Q: What does r²SCAN give for Mg<sub>2</sub>HF<sub>3</sub> in Amm2, orthorhombic?
A: The distance to the next valence band is 2.96 eV.

Q: What does r2SCAN+rVV10 give for K<sub>4</sub>CaU<sub>3</sub>S<sub>12</sub> in Im-3m, cubic?
A: The distance to the next valence band is 0.00 eV.

Task: estimate the r²SCAN result for Ca<sub>4</sub>CdO<sub>5</sub> in I4/m, tetragonal.
Answer: distance to the next valence band 0.23 eV

Q: What does r²SCAN give for Ag<sub>2</sub>GeS<sub>3</sub> in P2<sub>1</sub>/c, monoclinic?
A: The distance to the next valence band is 0.00 eV.

Q: What does r2SCAN+rVV10 give for NaTl<sub>3</sub>In<sub>2</sub>Cl<sub>6</sub> in C2/m, monoclinic?
A: The distance to the next valence band is 0.40 eV.

Q: What does r²SCAN give for NaLi<sub>2</sub>AsS<sub>4</sub> in I-42m, tetragonal?
A: The distance to the next valence band is 0.04 eV.

Task: estimate the r²SCAN result for kesterite Cu<sub>2</sub>BeSnSe<sub>4</sub>.
Answer: distance to the next valence band 0.00 eV

Q: What does r2SCAN+rVV10 give for C<sub>24</sub>H<sub>32</sub>Br<sub>2</sub>N<sub>4</sub>O<sub>6</sub> in P-1, triclinic?
A: The distance to the next valence band is 0.00 eV.